Computed values

According to G0W0@ωB97X-D3(BJ)//ωB97X-D3(BJ), gaseous GaMe(O2CH) (name: (formato)(methyl)gallium) (remark: not checked against measurements) has a binding energy of occupied level 13 counted down from the HOMO, degenerate levels counted once of 22.3 eV, a binding energy of occupied level 14 counted down from the HOMO, degenerate levels counted once of 26.3 eV, a binding energy of occupied level 15 counted down from the HOMO, degenerate levels counted once of 30.8 eV and a binding energy of occupied level 16 counted down from the HOMO, degenerate levels counted once of 33.9 eV.